formula; symmetry; case; theory; remark; result; measured
In2Pt3Sb; Cmcm, no. 63; (010) face, 10.6 Å film; HSE06; doubtful; electronic DOS in a window of about ±0.2 eV centered on the Fermi energy 0.403 states/eV per atom; -
Hf2BiNaO6; C2/m, no. 12; Lu_Hf defect, 1 in 6; r2SCAN; doubtful; energy of substitution 1.86 eV; -
Zr3AlN; -; (110) film, about 10 Å thick, with Ga for the outermost Al; HSE06; -; vacuum work function 3.19 eV; -
Zn3Cu3Au2; Pmmm, no. 47; Ni_Cu defect (next to 4 Au, 4 Cu and 4 Zn), 1 in 12; PBEsol; -; electronic DOS in a window of about ±0.4 eV centered on the Fermi energy 0.310 states/eV per atom; -
Ru2ZrSi2; I4/mmm, no. 139; Si_Zr⁰ defect, 25-atom cell, from the pure elements; r²SCAN+D3(BJ)-ATM; doubtful: it includes the strain energy of another functional's geometry; defect formation enthalpy ΔHf 3.99 eV; -
barium thioaluminate; I422, no. 97; -; BEEF-vdW; -; calculated Eg^dir 3.864 eV; BaAl2S4 (cubic, Pa-3): band gap 4.1 eV
BiAuPd14; P4/mmm, no. 123; v_Pd⁰ defect (site 2 of 5), 32-atom cell; PBEsol; -; electronic DOS in a window of about ±0.4 eV centered on the Fermi energy 1.300 states/eV per atom; -
CuNi2TeS5; Cm, no. 8; -; SG4; doubtful: it includes the strain energy of another functional's geometry; E_mix (ref. Ni2CuTe6 and Ni2CuS6, both C2/m) 44.71 meV/atom; -